A Vac_Ga-N_P pair in cubic GaP (charge -1, spin 1, about C3v symmetry, nucleus: P with 4 Ga at 2.36 to 2.37 Å, 3.92 Å from the atom with the most spin, mean of 3 alike) was studied in PBEsol on HSE06 geometries, where its Voronoi spin population of the atom equals 0.034 electrons. Within DD-PBE0 on HSE06 geometries, a Mg_Hf-C_O pair in monoclinic HfO2 (charge +1, spin 1/2, on the O site with 3 Hf at a mean 2.08 Å, about C1 symmetry, nucleus: Hf with 7 O at 2.01 to 2.27 Å and 1 C at 2.66 Å, 2.66 Å from the atom with the most spin) is found to have a Voronoi spin population of the atom of 0.006 electrons. Within PBEsol on HSE06 geometries, the Au_In defect in zinc blende InP (charge +1, spin 3/2, about Td symmetry, nucleus: In with 4 P at 2.56 to 2.57 Å, 8.33 Å from the atom with the most spin, mean of 12 alike) (remark: the ground state is unsure; a mean over unlike nuclei or directions; not a gapped ground state in this method) is found to have a Voronoi spin population of the atom of 0.004 electrons. A Zn_Ga-Fe_Ga pair in wurtzite GaN (P6_3mc, #186) (charge 0, spin 2, about C1 symmetry, nucleus: Fe with 4 N at 1.87 to 1.95 Å, part of the defect and with the most spin) was studied in r2SCAN on HSE06 geometries, where its Voronoi spin population of the atom equals 3.576 electrons. Within r2SCAN on HSE06 geometries, Ga on Si's site next to interstitial Mn in diamond cubic Si (Fd-3m) (charge +1, spin 5/2, about C3v symmetry, nucleus: Si with 4 Si at 2.34 to 2.36 Å, 4.86 Å from the atom with the most spin, mean of 3 alike) is found to have a Voronoi spin population of the atom of 0.028 electrons. The Au_Mg defect in rock salt MgO (charge 0, spin 1/2, about D4h symmetry, nucleus: Au with 6 O at 2.19 to 2.37 Å, part of the defect and with the most spin) was studied in HSE06 hybrid DFT, where its Voronoi spin population of the atom equals 0.544 electrons, its s-orbital spin population in the atom's PAW sphere equals -0.016 electrons, its p-orbital spin population in the atom's PAW sphere equals -0.011 electrons and its integrated d spin density inside the atomic PAW sphere equals 0.567 electrons. A Ta_Zr-N_O pair in monoclinic ZrO2 (P2_1/c, #14) (charge +1, spin 1/2, on the O site with 3 Zr at a mean 2.09 Å, about C1 symmetry, nucleus: Zr with 6 O at 2.03 to 2.26 Å and 1 N at 2.25 Å, 2.25 Å from the atom with the most spin) was studied in DD-PBE0 on HSE06 geometries (remark: this charge is never the stable one), where its Voronoi spin population of the atom equals -0.008 electrons. The Cu_Y defect in bixbyite Y2O3 (charge 0, spin 1, on the Y site with 6 O at a mean 2.28 Å, about S6 symmetry, nucleus: Cu with 6 O at 2.13 Å, part of the defect and with the most spin) was studied in PBEsol on HSE06 geometries, where its Voronoi spin population of the atom equals 0.850 electrons.